compound; system; theory; remark; removal energy (at the easiest site found, with any ligands taken from the surface) [eV]
clean Rh(100) surface after uptake of 3.5 Br atoms/nm²; removal of one surface atom as RhBr3(g), 1.15 nm² slab cell; rev-vdW-DF2//r2SCAN+rVV10; "not checked against measurements; an upper bound"; 8.51
Ge(111), with one H on each top Ge atom, after adsorbing 1.6 HF per nm²; removal of one surface atom as GeF2(g), 1.25 nm² cell; HSE06//r2SCAN+rVV10; "not checked against measurements; a rebuilt layer, which a real surface needn't reach; an upper bound"; 2.62
initially clean Si(111)-(2×2) adatom–rest-atom surface after adsorption of 19.5 F atoms per nm²; removal of one surface atom as SiF3(g), 1.53 nm² slab cell; RPBE//r2SCAN+rVV10; "not checked against measurements; a rebuilt layer, which a real surface needn't reach; an upper bound"; 2.04
initially clean TiN(100) after adsorption of 8.4 I atoms per nm²; removal of one surface atom as TiI(g), 0.71 nm² slab cell; rev-vdW-DF2//r2SCAN+rVV10; "not checked against measurements; an upper bound"; 7.58
I/CoSi2(111) (Si-Co-Si trilayer termination) at 3.6 I nm⁻², from the clean surface; removal of one surface atom as CoI3(g), 1.10 nm² slab cell; rev-vdW-DF2//r2SCAN+rVV10; "not checked against measurements; an upper bound"; 6.00
GaN(10-10), with one NH2 on each top Ga and one H on each top N, after adsorbing 4.1 HF per nm²; removal of one surface atom as NH3(g), 0.99 nm² cell; RPBE//r2SCAN+rVV10; "not checked against measurements; an upper bound"; 0.02
initially bare Au(111), after adsorbing 27.5 O per nm²; removal of one surface atom as AuO(g), 0.87 nm² cell; RPBE//r2SCAN+rVV10; "not checked against measurements; a rebuilt layer, which a real surface needn't reach; an upper bound"; 3.32
initially bare rutile GeO2(110), after adsorbing 2.8 HF per nm²; removal of one surface atom as H2O(g), 1.07 nm² cell; rev-vdW-DF2//r2SCAN+rVV10; "not checked against measurements; an upper bound; sensitive to the slab's thickness"; 3.07
β-Si3N4(10-10) slab with 6.8 HBr adsorbed per nm² of its initially bare face; removal of one surface atom as NH3(g), 1.32 nm² slab cell; RPBE//r2SCAN+rVV10; "not checked against measurements; a rebuilt layer, which a real surface needn't reach; an upper bound"; 4.55
surface formed by adsorbing 14.2 O per nm² on clean NiSi(010) (Miller indices in the Pnma cell whose shortest axis is b); removal of one surface atom as NiO(g), 1.13 nm² slab cell; r2SCAN+rVV10; "not checked against measurements; a rebuilt layer, which a real surface needn't reach; an upper bound; the starting surface has a lower form"; 8.16
Si0.5Ge0.5(100) p(2×2) buckled-dimer surface with 6.5 H atoms nm⁻² adsorbed on the initially clean surface; removal of one surface atom as SiH4(g), 1.23 nm² slab cell; rev-vdW-DF2//r2SCAN+rVV10; "not checked against measurements; an upper bound; one random arrangement of the alloy"; 3.24
diamond(100)-(2×1) surface whose dimer atoms each carry one H; removal of one surface atom as CH(g), 1.01 nm² slab cell; HSE06//r2SCAN+rVV10; "not checked against measurements; an upper bound"; 11.13
anatase TiO2(101), fluorinated (5.2 terminal + 5.2 bridging F nm⁻²), with 0.9 O nm⁻² each exchanged for 2 F; removal of one surface atom as TiF4(g), 1.16 nm² slab cell; RPBE//r2SCAN+rVV10; "not checked against measurements; a rebuilt layer, which a real surface needn't reach; an upper bound"; 0.31
clean Ta(110) surface after uptake of 3.3 Cl atoms/nm²; removal of one surface atom as Ta(g), 0.92 nm² slab cell; RPBE//r2SCAN+rVV10; "not checked against measurements; an upper bound"; 8.90
initially bare Pd(111), after adsorbing 11.4 F per nm²; removal of one surface atom as Pd(g), 0.79 nm² cell; RPBE//r2SCAN+rVV10; "not checked against measurements; a rebuilt layer, which a real surface needn't reach; an upper bound; its electronic state is in doubt; r2SCAN+rVV10's magnetism here may be an artefact"; 2.91
HBr-covered InP(110) (8.2 HBr/nm², initially bare); removal of one surface atom as PBr3(g), 1.47 nm² slab cell; rev-vdW-DF2//r2SCAN+rVV10; "not checked against measurements; a rebuilt layer, which a real surface needn't reach; an upper bound"; 4.58